Simulation summary

formula  space group  case  method  remark  result
TaNbO5  C2/m  -  DFT (r2SCAN)  -  lattice constant a 13.62 Å; lattice constant b 7.722 Å; lattice constant c 3.839 Å
Ni2Pt2GeSi  P4mm  substitutional Pd impurity at the Ni site (PdNi), 1 of 8 replaced  DFT (PBEsol)  -  substitution energy 0.24 eV
SnBa3O  Imma  neutral Ba-site vacancy (VBa) (12-fold site), 30-atom supercell, referenced to the pure elements  DFT (r2SCAN)  -  defect formation energy 1.90 eV
Ca8Pt5Au  I-4  neutral Ca vacancy (site 1 of 2), 28-atom cell  DFT (PBEsol)  -  density of states within about 0.4 eV of the Fermi level 0.376 states/eV per atom
H4CrO2Cl2  C2/m  F substituting for O, 1 in 6  DD-RSH-CAM  not the ground state; doubtful: the cell's symmetry or starting geometry may have kept it from a lower structure  computed widest gap near the Fermi level 2.999 eV; largest spin moment on one atom 4.455 μB
Al4In2N3P3  P1  substitutional Sn impurity at the In site (SnIn) (site 1 of 2), 1 of 4 replaced  hybrid DFT (HSE06)  -  density of states within about 0.4 eV of the Fermi level 0.116 states/eV per atom
SrYF5  C2/c  H substituting for F (2-fold site), 1 in 20  DFT (PBEsol)  -  substitution energy 5.01 eV
Mn3Cs2Te4  Ibam  neutral Te-site vacancy (VTe), supercell of 36 atoms  LC-ωPBE  not the ground state  computed widest gap near the Fermi level 5.954 eV; computed gap between filled and empty levels 5.954 eV; net spin moment of the cell 60 μB; largest spin moment on one atom 4.730 μB
MgCaGe  P31m  neutral Mg-site vacancy (VMg), 27-atom supercell, referenced to the pure elements  hybrid DFT (HSE06)  doubtful: it includes the strain energy of another functional's geometry  defect formation energy 1.92 eV
Sc4RuCo  I422  (100) surface, 15.6 Å film  DFT (r2SCAN)  -  density of states within about 0.2 eV of the Fermi level 0.816 states/eV per atom
GaNi4Fe3  Fmmm  -  DFT (PBEsol)  -  density of states within about 0.4 eV of the Fermi level 0.835 states/eV per atom; spin polarisation near the Fermi level -44.48 %; largest spin moment on one atom 2.551 μB
Al3InAs2Sb2  Cmm2  -  DFT (PBEsol)  -  bulk modulus 58 GPa